DFT results

- orthorhombic Sr2Zn3O5 (space group #71), neutral O vacancy (site 3 of 3), vs. pure elements, 50 atoms/cell: r²SCAN+D3(BJ)-ATM defect formation energy 4.41 eV